DFT results

crystal, space group, system, functional, remark, result
wurtzite AlN, P63mc, Nb on Al's site, HSE06, -, zero-phonon transition energy for electron capture by the q = +2 defect 2.84 eV; lattice relaxation energy for electron capture by the +2 charge state 0.86 eV; mean phonon energy ħω for electron capture at q = +2 98 meV; lower-bound Huang-Rhys factor for capture of an electron by the defect with charge +2 8.8; classical energy barrier to non-radiative electron capture by the defect in charge state +2 1.14 eV; peak photon energy emitted if electron capture by the +2 charge state is radiative 1.98 eV
m-ZrO2, -, nickel incorporated on the zirconium sublattice (Ni_Zr), r2SCAN with HSE06 band edges, this method missed its lab check on levels, zero-phonon transition energy for electron capture by the q = -1 defect 3.33 eV; lattice relaxation energy for electron capture by the -1 charge state 1.01 eV; mean phonon energy ħω for electron capture at q = -1 69 meV; lower-bound Huang-Rhys factor for capture of an electron by the defect with charge -1 14.6; classical energy barrier to non-radiative electron capture by the defect in charge state -1 1.32 eV; full width at half maximum of the emission band at room temperature for electron capture at charge -1 0.67 eV